First-principles data

Q: What does r²SCAN+rVV10 give for SF6 adsorbed on fluorinated rutile TiO2(110), with 5.2 terminal F and 5.2 bridging F per nm² (coverage 0.87 per nm², intact) (remark: the surface is metastable, as it has a lower form)?
A: The shortest nonbonded distance from adsorbate F to surface Ti is 3.61 Å and the largest change in S-F bond length on adsorption is 0.004 Å.

Q: What does r²SCAN+rVV10 give for SF6 adsorbed on TiN(111) terminated by a complete O layer on the sites of the next N layer (not dissociated, surface concentration 1.08E14 cm-2) (remark: an idealized termination; at best metastable, as a reacted form is lower in r2SCAN+rVV10)?
A: The shortest nonbonded distance from adsorbate F to surface Ti is 3.60 Å and the largest change in S-F bond length on adsorption is -0.001 Å.